DFT results

- amorphous lanthanum phosphate/gallium nitride interface: dielectric-dependent PBE0 (remark: a learned potential made the glass) calculated band gap of the dielectric 7.50 eV
- amorphous Hf$_{0.6}$B$_{0.4}$O$_{1.8}$/4H-SiC interface: dielectric-dependent PBE0 (remark: a learned potential made the glass) calculated band gap of the dielectric 7.01 eV
- amorphous La$_{0.5}$Ti$_{0.5}$O$_{1.5}$N$_{0.17}$/4H-SiC interface: dielectric-dependent PBE0 (remark: a learned potential made the glass) calculated band gap of the dielectric 4.73 eV
- amorphous BeSiO$_3$/gallium nitride interface: dielectric-dependent PBE0 (remark: a learned potential made the glass) calculated band gap of the dielectric 8.98 eV
- amorphous Sr0.6P0.4O1.6 on GaN: dielectric-dependent PBE0 (remark: a learned potential made the glass) calculated band gap of the dielectric 7.02 eV
- amorphous lanthanum tantalate/4H-SiC interface: dielectric-dependent PBE0 (remark: a learned potential made the glass) calculated band gap of the dielectric 5.80 eV
- amorphous Mg$_{0.8}$Si$_{0.2}$O$_{1.2}$/gallium nitride interface: dielectric-dependent PBE0 (remark: a learned potential made the glass) calculated band gap of the dielectric 6.61 eV
- amorphous Si$_{0.8}$B$_{0.2}$O$_{1.63}$N$_{0.18}$/gallium nitride interface: dielectric-dependent PBE0 (remark: a learned potential made the glass) calculated band gap of the dielectric 8.46 eV
- amorphous Si$_{0.8}$B$_{0.2}$O$_{1.9}$/gallium nitride interface: dielectric-dependent PBE0 (remark: a learned potential made the glass) calculated band gap of the dielectric 10.1 eV
- amorphous aluminum niobate/4H-SiC interface: dielectric-dependent PBE0 (remark: a learned potential made the glass) calculated band gap of the dielectric 5.87 eV
- amorphous Sc$_{0.6}$Hf$_{0.4}$O$_{1.7}$/4H-SiC interface: dielectric-dependent PBE0 (remark: a learned potential made the glass) calculated band gap of the dielectric 6.10 eV
- amorphous Al$_{0.6}$Ge$_{0.4}$O$_{1.7}$/gallium nitride interface: dielectric-dependent PBE0 (remark: a learned potential made the glass) calculated band gap of the dielectric 6.77 eV
- amorphous Al$_{0.7}$La$_{0.3}$O$_{1.5}$/gallium nitride interface: dielectric-dependent PBE0 (remark: a learned potential made the glass) calculated band gap of the dielectric 6.49 eV
- amorphous Zr$_{0.6}$Si$_{0.4}$O$_2$/4H-SiC interface: dielectric-dependent PBE0 (remark: a learned potential made the glass) calculated band gap of the dielectric 6.73 eV
- amorphous strontium pyrotantalate/4H-SiC interface: dielectric-dependent PBE0 (remark: a learned potential made the glass) calculated band gap of the dielectric 6.27 eV
- amorphous LaO$_{0.91}$N$_{0.39}$/4H-SiC interface: dielectric-dependent PBE0 (remark: a learned potential made the glass) calculated band gap of the dielectric 2.80 eV
- amorphous Hf$_{0.9}$Lu$_{0.1}$O$_{1.95}$/gallium nitride interface: dielectric-dependent PBE0 (remark: a learned potential made the glass) calculated band gap of the dielectric 6.19 eV
- amorphous Hf0.7Sc0.3O1.13N0.48 on GaN: dielectric-dependent PBE0 (remark: a learned potential made the glass) calculated band gap of the dielectric 4.19 eV
- amorphous In$_{0.5}$Y$_{0.5}$O$_{0.91}$N$_{0.39}$/4H-SiC interface: dielectric-dependent PBE0 (remark: a learned potential made the glass) calculated band gap of the dielectric 2.48 eV
- amorphous YO$_{1.09}$N$_{0.27}$/4H-SiC interface: dielectric-dependent PBE0 (remark: a learned potential made the glass) calculated band gap of the dielectric 3.80 eV
- amorphous Al0.9B0.1N1 on GaN: dielectric-dependent PBE0 (remark: a learned potential made the glass) calculated band gap of the dielectric 3.84 eV
- amorphous alumina/gallium nitride interface: dielectric-dependent PBE0 (remark: a learned potential made the glass) calculated band gap of the dielectric 7.25 eV
- amorphous La$_{0.7}$Al$_{0.3}$O$_{1.5}$/gallium nitride interface: dielectric-dependent PBE0 (remark: a learned potential made the glass) calculated band gap of the dielectric 5.51 eV
- amorphous Al$_{0.8}$Y$_{0.2}$O$_{1.5}$/gallium nitride interface: dielectric-dependent PBE0 (remark: a learned potential made the glass) calculated band gap of the dielectric 6.89 eV